Simulation summary

r2SCAN + spin-orbit coupling predicts that hole carriers in BaYCuTeSe2 in Cmcm, orthorhombic (remark: The undoped crystal's own electrons and holes change the coefficient by 10 μV/K or more up to 10¹⁸ per cm³ at 900 K, and the second set's often at heavier doping and lower temperature too. Those values hang on the gap, and on giving electrons and holes the same relaxation time. r2SCAN usually makes a gap too narrow. HSE06 gives these bands a gap of 1.32 eV) has a maximum PF/τ at 300 K of 4.4 ×10¹⁰ W/(m K² s), a maximum PF/τ at 600 K of 12 ×10¹⁰ W/(m K² s) and a maximum PF/τ at 900 K of 21 ×10¹⁰ W/(m K² s).

r2SCAN + spin-orbit coupling predicts that Nb3Cr3C in Fd-3m (remark: The undoped crystal's own electrons and holes change the coefficient by 10 μV/K or more up to 10²¹ per cm³ at 300 K, up to 10²¹ at 600 K and up to 10²¹ at 900 K, and the second set's often at heavier doping and lower temperature too. Those values, of which some even have their sign reversed, hang on the overlap, and on giving electrons and holes the same relaxation time. r2SCAN can close a real gap. HSE06 gives these bands no gap) has an intrinsic thermopower at 300 K with a scattering rate proportional to the density of states of -14 μV/K, an intrinsic thermopower at 600 K with a scattering rate proportional to the density of states of -10 μV/K and an intrinsic thermopower at 900 K with a scattering rate proportional to the density of states of -9 μV/K.